## S on O's site near the interface of amorphous SiO2 on monolayer MoS2, 7.0 Å into the amorphous SiO2 from interface 2, at a site bonded to 2 Si
HSE06+D3(BJ) results
remark: one site in one model; shallow levels aren't counted
q (stable for all E_F in the 1L-MoS₂ gap): 0.00 e